Simulation summary

La3GdO (space group Pm-3m, #221); PBEsol; Drude plasma frequency for carriers of each spin separately: 2.6 eV; density of states at the Fermi level per spin: 0.51 per eV per atom; EPC constant λ (each spin): 0.54; electron–phonon transport coupling constant λtr for carriers of either spin: 0.53
CaIn5O8 (space group F-43m, #216); r2SCAN; unscreened plasma frequency: 2.7 eV; root-mean-square Fermi velocity: 0.64 ×10⁶ m/s; N_↑(EF) + N_↓(EF): 0.09 per eV per atom; λ: 0.97; λtr: 1.04; energy below which phonons contribute 50% of the transport coupling constant λtr: 24 meV
MnPt5 (space group Cmmm, #65); PBEsol; spin-resolved plasma frequency (majority channel): 4.6 eV; density of states at the Fermi energy in the majority spin channel: 0.61 per eV per atom; e–ph coupling parameter λ_maj of majority-spin electrons: 0.28; spin-resolved λtr for the majority channel: 0.30; ωp for minority-spin electrons: 3.5 eV; N(EF) for minority spin: 0.41 per eV per atom
BaRuP (space group P4/nmm, #129); r2SCAN; unscreened plasma frequency: 2.4 eV; root-mean-square Fermi velocity: 0.31 ×10⁶ m/s; logarithmic average phonon frequency ω_log: 15 meV; root-mean-square phonon energy ħω_2 weighted by electron–phonon coupling: 22 meV; λ⟨ω²⟩: 120 meV²; median phonon energy weighted by α²F(ω)/ω: 14 meV
Hf5Ge3 (space group P63/mcm, #193); PBEsol + spin-orbit coupling; unscreened plasma frequency: 2.9 eV; root-mean-square Fermi velocity: 0.40 ×10⁶ m/s; logarithmic average phonon frequency ω_log: 13 meV; root-mean-square phonon energy ħω_2 weighted by electron–phonon coupling: 16 meV; λ⟨ω²⟩: 63 meV²; median phonon energy weighted by α²F(ω)/ω: 13 meV
Ta2Nb3Mo2 (space group R-3m, #166); r2SCAN; unscreened plasma frequency: 6.5 eV; root-mean-square Fermi velocity: 0.54 ×10⁶ m/s; N_↑(EF) + N_↓(EF): 0.96 per eV per atom; λ: 0.66; λtr: 0.60; energy below which phonons contribute 50% of the transport coupling constant λtr: 19 meV
VW4Si10 (space group I4/mmm); r2SCAN; plasma energy ħω_p along a: 3.0 eV; c-axis plasma frequency: 2.1 eV
Sr10Si10O (space group Immm, #71); r2SCAN; plasma energy ħω_p along a: 2.3 eV; Drude plasma frequency along b: 1.4 eV; c-axis plasma frequency: 1.0 eV
Ba3GaGe3 (space group Imm2, #44); r2SCAN; unscreened plasma frequency: 2.5 eV; root-mean-square Fermi velocity: 0.45 ×10⁶ m/s; N_↑(EF) + N_↓(EF): 0.37 per eV per atom; λ: 0.68; λtr: 0.71; energy below which phonons contribute 50% of the transport coupling constant λtr: 8.0 meV
SrLa2Ag3 (space group P4/mmm, #123); r2SCAN; unscreened plasma frequency: 4.3 eV; root-mean-square Fermi velocity: 0.51 ×10⁶ m/s; logarithmic average phonon frequency ω_log: 6.6 meV; root-mean-square phonon energy ħω_2 weighted by electron–phonon coupling: 8.2 meV; λ⟨ω²⟩: 39 meV²; median phonon energy weighted by α²F(ω)/ω: 6.6 meV
Sc2TiN3 (space group I4/mmm); r2SCAN; unscreened plasma frequency: 5.0 eV; root-mean-square Fermi velocity: 0.68 ×10⁶ m/s; N_↑(EF) + N_↓(EF): 0.22 per eV per atom; λ: 0.44; λtr: 0.57; energy below which phonons contribute 50% of the transport coupling constant λtr: 33 meV
L21 Co2FeGa; PBEsol; spin-resolved plasma frequency (majority channel): 5.3 eV; density of states at the Fermi energy in the majority spin channel: 0.21 per eV per atom; e–ph coupling parameter λ_maj of majority-spin electrons: 0.16; spin-resolved λtr for the majority channel: 0.17; ωp for minority-spin electrons: 0.60 eV; N(EF) for minority spin: 0.053 per eV per atom
LaZn5 (space group P6/mmm, #191); r2SCAN; plasma energy ħω_p along a: 4.0 eV; c-axis plasma frequency: 5.0 eV
Pt2CuAl (space group P4/mmm, #123); PBEsol + spin-orbit coupling; plasma energy ħω_p along a: 3.4 eV; c-axis plasma frequency: 4.6 eV
ScHfB4 (space group P6/mmm, #191); r2SCAN; plasma energy ħω_p along a: 5.5 eV; c-axis plasma frequency: 5.4 eV
YZnSn (space group P63/mmc, #194); r2SCAN; unscreened plasma frequency: 2.2 eV; root-mean-square Fermi velocity: 0.53 ×10⁶ m/s; N_↑(EF) + N_↓(EF): 0.15 per eV per atom; λ: 0.14; λtr: 0.14; energy below which phonons contribute 50% of the transport coupling constant λtr: 15 meV
Mg4Ir7As6 (space group Im-3m, #229); PBEsol + spin-orbit coupling; unscreened plasma frequency: 2.2 eV; root-mean-square Fermi velocity: 0.36 ×10⁶ m/s; N_↑(EF) + N_↓(EF): 0.23 per eV per atom; λ: 0.36; λtr: 0.37; energy below which phonons contribute 50% of the transport coupling constant λtr: 13 meV
YPdCuSi2 (space group I-4m2, #119); r2SCAN; unscreened plasma frequency: 5.5 eV; root-mean-square Fermi velocity: 0.78 ×10⁶ m/s; N_↑(EF) + N_↓(EF): 0.32 per eV per atom; λ: 0.30; λtr: 0.31; energy below which phonons contribute 50% of the transport coupling constant λtr: 17 meV
TiPdPtAu (space group I-4m2, #119); PBEsol + spin-orbit coupling; plasma energy ħω_p along a: 3.7 eV; c-axis plasma frequency: 4.8 eV
ZrSi2 (space group Cmcm, #63); r2SCAN; plasma energy ħω_p along a: 4.0 eV; Drude plasma frequency along b: 2.7 eV; c-axis plasma frequency: 4.3 eV
Ba2BiSb2 (space group Immm); PBEsol + spin-orbit coupling; unscreened plasma frequency: 3.3 eV; root-mean-square Fermi velocity: 0.61 ×10⁶ m/s; logarithmic average phonon frequency ω_log: 7.2 meV; root-mean-square phonon energy ħω_2 weighted by electron–phonon coupling: 8.4 meV; λ⟨ω²⟩: 58 meV²; median phonon energy weighted by α²F(ω)/ω: 7.2 meV
Sr2Rh4ZnAs3 (space group P-4m2, #115); r2SCAN; unscreened plasma frequency: 3.6 eV; root-mean-square Fermi velocity: 0.42 ×10⁶ m/s; N_↑(EF) + N_↓(EF): 0.52 per eV per atom; λ: 0.60; λtr: 0.60; energy below which phonons contribute 50% of the transport coupling constant λtr: 11 meV
B2 IrGa; PBEsol + spin-orbit coupling; unscreened plasma frequency: 4.7 eV; root-mean-square Fermi velocity: 0.69 ×10⁶ m/s; N_↑(EF) + N_↓(EF): 0.25 per eV per atom; λ: 0.22; λtr: 0.24; energy below which phonons contribute 50% of the transport coupling constant λtr: 9.5 meV
ErNi2P2 (space group I4/mmm); r2SCAN; unscreened plasma frequency: 4.3 eV; root-mean-square Fermi velocity: 0.56 ×10⁶ m/s; logarithmic average phonon frequency ω_log: 21 meV; root-mean-square phonon energy ħω_2 weighted by electron–phonon coupling: 27 meV; λ⟨ω²⟩: 200 meV²; median phonon energy weighted by α²F(ω)/ω: 18 meV
Nb4AuIn (space group Cmmm, #65); PBEsol + spin-orbit coupling; unscreened plasma frequency: 4.9 eV; root-mean-square Fermi velocity: 0.52 ×10⁶ m/s; N_↑(EF) + N_↓(EF): 0.60 per eV per atom; λ: 0.44; λtr: 0.45; energy below which phonons contribute 50% of the transport coupling constant λtr: 20 meV
YVB4 (space group Pbam); PBEsol; unscreened plasma frequency: 1.8 eV; root-mean-square Fermi velocity: 0.27 ×10⁶ m/s; N_↑(EF) + N_↓(EF): 0.16 per eV per atom; λ: 0.13; λtr: 0.14; energy below which phonons contribute 50% of the transport coupling constant λtr: 44 meV
La2MgCu2 (space group P4/mbm); r2SCAN; unscreened plasma frequency: 3.4 eV; root-mean-square Fermi velocity: 0.34 ×10⁶ m/s; N_↑(EF) + N_↓(EF): 0.92 per eV per atom; λ: 0.75; λtr: 0.75; energy below which phonons contribute 50% of the transport coupling constant λtr: 8.8 meV
A15 Mo3Sn; PBEsol + spin-orbit coupling; unscreened plasma frequency: 5.2 eV; root-mean-square Fermi velocity: 0.53 ×10⁶ m/s; N_↑(EF) + N_↓(EF): 0.58 per eV per atom; λ: 0.44; λtr: 0.43; energy below which phonons contribute 50% of the transport coupling constant λtr: 22 meV
ZrGeSb (space group P4/nmm, #129); PBEsol + spin-orbit coupling; unscreened plasma frequency: 4.3 eV; root-mean-square Fermi velocity: 0.65 ×10⁶ m/s; logarithmic average phonon frequency ω_log: 18 meV; root-mean-square phonon energy ħω_2 weighted by electron–phonon coupling: 20 meV; λ⟨ω²⟩: 120 meV²; median phonon energy weighted by α²F(ω)/ω: 19 meV